Computed values

Compound	Symmetry	System	Method	Result
Hf2CuSn	P4/mmm	-	DFT (PBEsol)	frequency of the lowest Γ-point optical mode (negative values denote imaginary frequencies) 93.11 1/cm
SnSrN<sub>2</sub>	#122	-	r2SCAN meta-GGA	frequency of the lowest Γ-point optical mode (negative values denote imaginary frequencies) 113.0 1/cm
HgPb<sub>2</sub>Mg<sub>3</sub>S<sub>6</sub>	#156	in the Mg<sub>3</sub>Cd<sub>2</sub>HgS<sub>6</sub> lattice	r2SCAN meta-GGA	frequency of the lowest Γ-point optical mode (negative values denote imaginary frequencies) -41.12 1/cm
Ti<sub>2</sub>HfS<sub>5</sub>Se	#156	-	r2SCAN+D3(BJ)	frequency of the lowest Γ-point optical mode (negative values denote imaginary frequencies) 23.76 1/cm
Ga<sub>3</sub>In<sub>2</sub>As<sub>4</sub>Sb	#160	(0001) plane strained biaxially by +2%	DFT (PBEsol)	frequency of the lowest Γ-point optical mode (negative values denote imaginary frequencies) 29.25 1/cm
ZnRhSr<sub>2</sub>	#38	-	DFT (PBEsol)	frequency of the lowest Γ-point optical mode (negative values denote imaginary frequencies) 76.74 1/cm; λ<sub>ep</sub> 0.217; mean free path l<sub>e</sub> of conduction electrons at room temperature 9.638 nm
MoGeSi	#65	-	HSE06 hybrid DFT	frequency of the lowest Γ-point optical mode (negative values denote imaginary frequencies) 172.0 1/cm
InAl3P2Sb2	R3m	+0.5% biaxial strain in the (0001) plane	DFT (PBEsol)	frequency of the lowest Γ-point optical mode (negative values denote imaginary frequencies) 40.37 1/cm
AgYSSe	#35	+1.5% [010] uniaxial strain	r2SCAN meta-GGA	frequency of the lowest Γ-point optical mode (negative values denote imaginary frequencies) 32.63 1/cm
NiCuIn4	P4/mmm	on the lattice of NiAgIn4	DFT (PBEsol)	frequency of the lowest Γ-point optical mode (negative values denote imaginary frequencies) 60.14 1/cm
CuNb<sub>2</sub>C	#166	in the Nb<sub>2</sub>AuC lattice	SevenNet-0 (machine-learned potential)	frequency of the lowest Γ-point optical mode (negative values denote imaginary frequencies) 85.37 1/cm
HgCs<sub>2</sub>FBr<sub>3</sub>	#71	-	DFT (PBEsol)	frequency of the lowest Γ-point optical mode (negative values denote imaginary frequencies) -31.17 1/cm; mean electronic dielectric constant ε<sub>∞</sub> 3.682; polarization-averaged long-wavelength refractive index 1.919